First-principles data

When the Mg-O pair (Mg on Mo's site and interstitial O) in molybdenum (Im$\bar{3}$m, No. 229) (108-site supercell, 2.20 Å apart, sharing 4 host neighbours, O beside 5 Mo) is calculated with DFT (r2SCAN), the shortest O-Mo interatomic distance is 1.94 Å.

We ran G0W0@r2SCAN + r2SCAN+rVV10 relaxation energies on phosphorus in an interstitial position in rock-salt lead(II) selenide (remark: a lower state may be missing; spin-orbit coupling matters here, and is left out; not converged with the cell's size; not checked against measurements) and found that its acceptor ionization energy (-1/0) is 0.36 eV.

When an O atom (bonded to 1 In and 2 Ga; 3.71 Å from the defect) at an O vacancy holding one H (charge +1; as H on metal; the missing O was bonded to 1 In and 3 Ga; nearest metals Ga at 1.9 Å, Ga at 1.9 Å, Ga at 2.2 Å, In at 2.3 Å and Ga at 3.4 Å) in amorphous InGaO_x (In/Ga = 1/2) is calculated with DFT (r2SCAN) (remark: not checked against measurements; a learned potential made the glass; without the cell's charged background, about 0.2 eV higher per unit of positive charge; with the core hole its sign may differ), the initial-state ΔBE(O 1s) vs. the O mean in the defect-free film is 0.21 eV and the initial-state contribution to the O 1s binding energy shift, referenced to the same atom with no defect present is 0.24 eV.

When potassium substituting for tungsten in ditungsten nitride (I4$_{1}$/amd, No. 141) is calculated with DFT (r2SCAN) (remark: not checked against measurements; the host's order may not be its lowest; the ideal crystal is unstable in this method), the heat of solution of potassium (references: bulk K and bulk W) is 3.02 eV.